MoTiSeTe3 (C2/m), atomically thin sheet, 1 ML | TM (remark: doubtful: it includes the strain energy of another functional's geometry) | formation energy: -0.51 eV/atom
GaAlPd2Mg6 (Pmm2) | r²SCAN | formation energy: -0.36 eV/atom